First-principles data

LDA+U run on Ni6SiC2F6 (P-31m) finished: calculated band gap = 0.00 eV
DFT-PBEsol run on Au4Cu3Li (I4/mmm) finished: bulk modulus = 143 GPa
AM05 run on Pb3SeTe2 (No. 164) (remark: without LO-TO splitting) finished: highest zone-center phonon frequency = 129 cm⁻¹
DFT-HSE06 run on TiNb15 (No. 221) finished: lowest optical phonon at the zone centre (negative if imaginary) = 97.77 cm⁻¹
TPSS run on lead-tin yellow type I (Pb2SnO4) (No. 139), at a pressure of 12 GPa finished: calculated band gap = 2.07 eV
r2SCAN+D3(BJ) run on La2AsBr2 (P-3m1), on the lattice of La2PBr2 finished: mean distance to the nearest neighbour = 3.020 Å, mean distance from the As site to its 6 nearest neighbours = 2.986 Å
DFT-r2SCAN run on In3Ga4BSb8 (P3m1), -1.2% uniaxial strain along [11-20] finished: energy relative to the unstrained cell = 0.922 meV/atom, uniaxial stress, positive in tension = -0.873 GPa
DFT-HSE06 run on chalcopyrite cadmium germanium arsenide (No. 122), -0.75% (110) biaxial strain finished: calculated band gap = 0.57 eV [expt.: unstrained CdGeAs2 (I-42d): band gap = 0.53 eV (0 K)]
EAM (force field) run on Fe2PtNi9 (No. 123) finished: shear modulus (Hill average) = 70.75 GPa, Young's modulus (Hill average) = 187.2 GPa, elastic constant C11 = 228.1 GPa, elastic constant C12 = 150.4 GPa, elastic constant C13 = 154.3 GPa, elastic constant C33 = 211.7 GPa
DFT-PBEsol run on Nb4W (No. 87) finished: density of states within about 0.2 eV of the Fermi level = 1.137 states/eV per atom
HISS run on UCuP2 (No. 139) finished: calculated band gap = 0.00 eV
r2SCAN+D3(BJ)-ATM run on MgRuAl (No. 38) finished: volume = 14.7 Å³ per atom